Computed values

An O atom (of a hydroxyl; neighbours Zn at 1.86 Å (which has 3 O), Zn at 1.96 Å (5 O); H at 0.983 Å; 0.98 Å from the defect) at interstitial H (charge +1; as a hydroxyl; nearest metals Zn at 2.3 Å, Zn at 2.4 Å, Ga at 2.5 Å, Ga at 2.8 Å and In at 3.2 Å) in a-InGaZnO4 obtained at a quenching rate of 270 K ps⁻¹ (convolved with a 1 eV broadening function, energies calibrated on the observed peak of ZnO) was studied in r²SCAN with a full core hole (remark: not checked against measurements; a learned potential made the glass), where its absolute height of the 1st of 3 peaks in the oxygen K-edge absorption spectrum equals 1.41 Mb, its X-ray absorption cross-section σ at the 2nd of 3 O K-edge peaks equals 0.92 Mb and its O K-edge XAS peak height (absolute cross section, 3rd of 3 peaks) equals 0.43 Mb.